## Bi2NiMnO6 (space group R3, no. 146)
r²SCAN+U results
G: 62.9 GPa
Young's modulus of elasticity: 162 GPa
Poisson ratio: 0.29
volumetric mass density: 8.80 g/cm³
K: 123 GPa
universal anisotropy: 0.25